Simulation summary

crystal, space group, case, functional, remark, D(E) averaged from about 0.2 eV below to about 0.2 eV above EF [states/eV per atom]
TaNb2Si2 (100) surface, "P4/mbm, no. 127", 6.7 Å film, GGA-PBEsol, -, 0.991
Sn4PSe3, I4/mmm, -, HISS, -, 0.320
TaAs2 (101) surface, "I4/mmm, no. 139", 9.5 Å film, r²SCAN, doubtful, 0.401
BaSn3, P63/mmc, "(0001) surface, 5.4 Å film", GGA-PBEsol, doubtful, 0.562